DFT results

r2SCAN+rVV10 run on La4RuSe2S [P2/m] finished: colour CIELAB (L*) = 65, colour CIELAB (a*) = -5, colour CIELAB (b*) = -2, colour CIELAB (C*) = 5
DFT (r2SCAN) run on CuPd₃La₂Ge₄ [P-4m2] finished: colour CIELAB (L*) = 74, colour CIELAB (a*) = -1, colour CIELAB (b*) = 7, colour CIELAB (C*) = 7
DFT (r2SCAN) run on SnPdNiZr [F-43m] finished: colour CIELAB (L*) = 73, colour CIELAB (a*) = -1, colour CIELAB (b*) = 2, colour CIELAB (C*) = 3
DFT (r2SCAN) run on Y4Ru3Rh [P4/mmm] finished: colour CIELAB (L*) = 72, colour CIELAB (a*) = 2, colour CIELAB (b*) = 9, colour CIELAB (C*) = 9
DFT (r2SCAN) run on SnZrSc₂C [P4/mmm] finished: colour CIELAB (L*) = 72, colour CIELAB (a*) = 3, colour CIELAB (b*) = -1, colour CIELAB (C*) = 3
DFT (r2SCAN) run on CoFe₃Mo₂ [P6₃/mmc] finished: colour CIELAB (L*) = 83, colour CIELAB (a*) = 1, colour CIELAB (b*) = 0.00, colour CIELAB (C*) = 1
DFT (r2SCAN) run on Ni₅GeP₂ [Immm] finished: colour CIELAB (L*) = 78, colour CIELAB (a*) = -2, colour CIELAB (b*) = 7, colour CIELAB (C*) = 7
DFT (r2SCAN) run on Ga₄Cu₃MgCa₂ [P-4m2] finished: colour CIELAB (L*) = 89, colour CIELAB (a*) = -6, colour CIELAB (b*) = 22, colour CIELAB (C*) = 23
DFT (r2SCAN) run on Fe₂ScB₂ [I4/mmm] finished: colour CIELAB (L*) = 79, colour CIELAB (a*) = 2, colour CIELAB (b*) = 2, colour CIELAB (C*) = 3
DFT (r2SCAN) run on NbTa₂Sb [P4₂/mmc] finished: colour CIELAB (L*) = 79, colour CIELAB (a*) = 0.00, colour CIELAB (b*) = -2, colour CIELAB (C*) = 2
DFT (r2SCAN) run on Au₂MgSr [Pnma] finished: colour CIELAB (L*) = 83, colour CIELAB (a*) = 2, colour CIELAB (b*) = 7, colour CIELAB (C*) = 7
DFT (r2SCAN) run on SnPd₃Sc [Cmcm] finished: colour CIELAB (L*) = 73, colour CIELAB (a*) = 2, colour CIELAB (b*) = 3, colour CIELAB (C*) = 3